SiGe (Pm), -3% uniaxial strain along [001]; Tersoff (force field); lowest optical-branch frequency at the BZ center (negative for an imaginary mode): 111.4 1/cm
fluorite-type nickel disilicide, -2.25% uniaxial strain along [110]; MACE-MPA-0 (machine-learned potential); lowest optical-branch frequency at the BZ center (negative for an imaginary mode): 259.0 1/cm
cubic zirconia (Fm-3m), at 16 GPa; rigid-ion Morse (force field); lowest optical-branch frequency at the BZ center (negative for an imaginary mode): 498.9 1/cm
InAl2As3 (P3m1); DFT-LDA; lowest optical-branch frequency at the BZ center (negative for an imaginary mode): 47.40 1/cm
In2AlP2As (Imm2), -3% uniaxial strain along [010]; DFT (PBEsol); lowest optical-branch frequency at the BZ center (negative for an imaginary mode): 65.58 1/cm
Mg2PCl (R3m), +2.4% biaxial strain in the (0001) plane, other dimensions held; DFT (PBE); lowest optical-branch frequency at the BZ center (negative for an imaginary mode): 73.39 1/cm
Ga2TeSe (R3m), -1.5% biaxial strain in the (0001) plane; MACE-MPA-0+D3(BJ) (machine-learned potential); lowest optical-branch frequency at the BZ center (negative for an imaginary mode): 51.83 1/cm
Cu3TeS3Cl (R3m), +1% biaxial strain in the (11-20) plane, other dimensions held; DFT (PBE); lowest optical-branch frequency at the BZ center (negative for an imaginary mode): 53.76 1/cm
Bi2Te2Se, isolated sheet; DFT (PBEsol); lowest optical-branch frequency at the BZ center (negative for an imaginary mode): 38.07 1/cm
Hf2MoN3 (P-3m1); PET-OMAD-S (machine-learned potential); lowest optical-branch frequency at the BZ center (negative for an imaginary mode): 102.9 1/cm
lead sulfate (Pmn21); DFT (PBE); lowest optical-branch frequency at the BZ center (negative for an imaginary mode): 33.39 1/cm
wurtzite indium antimonide (P63mc); DFT (PBE); lowest optical-branch frequency at the BZ center (negative for an imaginary mode): 29.63 1/cm